First-principles data

GeSn₄S₂Te₃ [I4mm], pressurized to 1 GPa; r2SCAN; mean atomic volume: 28 Å3/atom
rhombohedral Sb [R-3m]; PBE; maximum zone-centre vibrational frequency of the computational cell: 146.0 cm-1
Na3Cl2Br [I4/mmm], +2% biaxial strain in the (110) plane; SevenNet-0 (machine-learned potential) (remark: without LO-TO splitting); highest-frequency Γ mode without LO–TO splitting: 177 cm-1
Ba2TiSnO6 [Fm-3m]; PBEsol (remark: doubtful); electron band mass: 0.47 mₑ